Computed values

H/Si(001)-(2×1) (fully covered apart from the reacting sites), gain peak (mostly the antisymmetric stretch of H bonded to two Si) in the infrared difference spectrum (after less before, reacting groups only, field normal to the surface, 20 cm-1 line width) of the step Cl* + H* → HCl(g) (with both atoms from the first of two neighbouring top atoms that aren't dimerised (SiH-Cl and SiH-H); each site atom also has an outer H), 2.4 nm² supercell by r2SCAN+rVV10 (remark: not checked against measurements; the product may have lower forms) => IR intensity gained per cell (single-line equivalent at equal height) 7.1 km/mol
α-cristobalite SiO2(101) with 4.9 single silanols per nm², gain peak (mostly the O-H stretch of hydrogen-bonded OH bonded to Si) in the infrared difference spectrum (after less before, reacting groups only, field normal to the surface, 20 cm-1 line width) of the step Hf-O-H* + SiMe3(NMe2) → Hf-O-SiMe3* + HNMe2 (earlier: HfCl4 binds at O-H and loses Cl as HCl, then H2O replaces the grafted group's Cl with OH, releasing HCl (three times)), 1.6 nm² cell by r2SCAN+rVV10 (remark: not checked against measurements; the product may have lower forms) => IR intensity gained per cell (single-line equivalent at equal height) 150 km/mol